Computed values

Formula & Case & Functional & Remark & Segregation energy of the interstitial solute to the free surface, referenced to an interstitial site in bulk Cu, most favourable site on either fracture surface (negative favours segregation) [eV] \\
\hline
H at the Σ7 (111) twist grain boundary in fcc Cu & one solute atom per 1.16 nm² & r²SCAN & not checked against measurements & -0.76 \\